## C4H12Br4FeAs (F-43m), +3% shear strain between [001] and [110]
revPBE0 results
net magnetization: 0.23 μB/atom

## AgCo7Ta4 (R-3m), uniaxially strained by -2% along [1-100]
r2SCAN results
net magnetization: 0.93 μB/atom

## NiO4V (P2/c), at 4.5 GPa
HSE06 results
net magnetization: 0.17 μB/atom

## F2Fe2OSe2Sr2 (I4/mmm), AFM stacking of FM (101) layers
PBEsol results
net magnetization: 0.00 μB/atom

## Pu4BiN3 (Pm-3m)
v2-sregTM results
net magnetization: 2.48 μB/atom

## Co4MnNb (F-43m)
LDA results
net magnetization: 1.19 μB/atom

## AlBi2O6Ru (R-3)
LDA (VWN) results
net magnetization: 0.10 μB/atom

## AgCo3Ru (R3m)
TM results
net magnetization: 1.16 μB/atom

## CMn2 (I4/mcm)
rev-vdW-DF2 results
net magnetization: 0.19 μB/atom

## CrGa2O8Te (Cmmm), +1.2% (001) biaxial strain
LAK results
net magnetization: 0.17 μB/atom

## Fe3Cu (P4/mmm), on the lattice of Fe3Ir
BEEF-vdW results
net magnetization: 1.96 μB/atom

## NiPt (Pmma), at 9 GPa
PBEsol+SOC results
net magnetization: 0.40 μB/atom
lab value: NiPt (disordered, Fm-3m) at ambient pressure: saturation moment per atom 0.25 μB (disordered, vibrating sample magnetometer)

## MnPd8 (I4/mmm)
r2SCAN results
net magnetization: 0.77 μB/atom

## InMn2Ti (P4/mmm)
LDA results
remark: doubtful
net magnetization: 0.76 μB/atom

## O4OsRb4 (C2/m)
HSEsol results
net magnetization: 0.22 μB/atom

## Ca2CrIO3 (P4/nmm), cell parameters taken from Ca2CrO3Br
r2SCAN+rVV10 results
net magnetization: 0.43 μB/atom

## Mn2S6Ti (C2/m), at 4 GPa
r2SCAN-L results
net magnetization: 0.62 μB/atom

## Ca2Ni9Sr (R-3m)
r2SCAN results
net magnetization: 0.23 μB/atom

## FeIrPt6 (I4/mmm), (001) in-plane biaxial strain of +2%, no out-of-plane cell relaxation
PBEsol results
net magnetization: 0.56 μB/atom

## CoLiSiZr (P-43m)
MGGAC results
net magnetization: 0.23 μB/atom

## CdCl6InTi (P312)
TASK results
net magnetization: 0.11 μB/atom

## CdCl2-type cobalt chloride
HSE06 results
net magnetization: 1.00 μB/atom

## K2FeSe2 (Ibam)
r2SCANh results
net magnetization: 0.80 μB/atom

## CuCo2IO6 (R3)
HSE06 results
net magnetization: 0.40 μB/atom